crystal  space group  system  theory  remark  result
huntite-type holmium aluminium borate  -  B-site Be (Be_B), crystallographic site 9e, x/a = 0.44, y/b = 0, z/c = 0.5  r2SCAN with HSE06 band edges  further charges may be stable; 4f levels left out  E(0/−1) - E_VBM 1.77 eV; E_CBM - E(0/−1) 5.76 eV
GaAl2As3  Cc  Si on Al's site, site 4a at 0.0 0.25 0.5  hybrid DFT (HSE06)  -  E(+1/0) - E_VBM 2.04 eV; E_CBM - E(+1/0) 0.04 eV
MgTa2O6 (magnesium ditantalate)  Pbcn  Mg-site Co (Co_Mg)  r2SCAN with HSE06 band edges  further charges may be stable  E(+3/+2) - E_VBM 0.63 eV; E_CBM - E(+3/+2) 5.13 eV; E(+2/+1) - E_VBM 1.22 eV; E_CBM - E(+2/+1) 4.54 eV; E(+1/0) - E_VBM 2.21 eV; E_CBM - E(+1/0) 3.55 eV
HfSiO4  I41/amd  interstitial F  DD-RSH-CAM  -  E(+3/+2) - E_VBM 0.42 eV; E_CBM - E(+3/+2) 8.50 eV; E(+2/+1) - E_VBM 1.86 eV; E_CBM - E(+2/+1) 7.06 eV; E(+1/−1) - E_VBM 3.43 eV; E_CBM - E(+1/−1) 5.48 eV
ZnAlAsSe  R3m  Al vacancy (V_Al)  hybrid DFT (HSE06)  -  E(0/−1) - E_VBM 0.84 eV; E_CBM - E(0/−1) 1.58 eV; E(−1/−2) - E_VBM 1.13 eV; E_CBM - E(−1/−2) 1.28 eV; E(−2/−3) - E_VBM 1.75 eV; E_CBM - E(−2/−3) 0.67 eV
Ba2ZnSb2  Ibam  Zn on the Sb site (Zn_Sb)  hybrid DFT (HSE06)  -  E(+2/+1) - E_VBM 0.12 eV; E_CBM - E(+2/+1) 0.68 eV; E(+1/0) - E_VBM 0.57 eV; E_CBM - E(+1/0) 0.23 eV; E(0/−1) - E_VBM 0.69 eV; E_CBM - E(0/−1) 0.11 eV
Li4P2S6  P-3m1  P vacancy, site 2d at 1/3 2/3 0.82  r2SCAN with HSE06 band edges  further charges may be stable  E(+1/−1) - E_VBM 2.21 eV; E_CBM - E(+1/−1) 1.52 eV
ordered Sn0.75Ge0.25O2  Immm  H at an interstitial site (H_i)  DD-RSH-CAM  -  E(+1/0) - E_VBM 4.18 eV; E_CBM - E(+1/0) 0.02 eV
rutile stannic oxide  -  Sn-site In next to Sn-site Zn (In_Sn–Zn_Sn)  DFT (r2SCAN)  the host may rearrange around In_Sn–Zn_Sn(-1)  E(−1/−2) - E_VBM 0.49 eV
LaCuSe2  P21/c  Se-site Br (Br_Se), crystallographic site 4e, x/a = 0.41, y/b = 0.11, z/c = 0.72  hybrid DFT (HSE06)  further charges may be stable  E(+1/0) - E_VBM 1.71 eV; E_CBM - E(+1/0) 0.02 eV
ordered GeSe0.75S0.25  P-1  Ge-site Ta (Ta_Ge), lattice site 2i, frac. coords [0.24, 0.62, 0.62]  hybrid DFT (HSE06)  -  E(0/−1) - E_VBM 1.10 eV; E_CBM - E(0/−1) 0.36 eV; E(−1/−2) - E_VBM 1.39 eV; E_CBM - E(−1/−2) 0.07 eV
cubic calcium difluoride  -  Ca vacancy next to the Ca vacancy (V_Ca–V_Ca)  DFT (r2SCAN)  the host may rearrange around v_Ca–v_Ca(-2); v_Ca–v_Ca(-3) may not be converged  E(−2/−3) - E_VBM 2.24 eV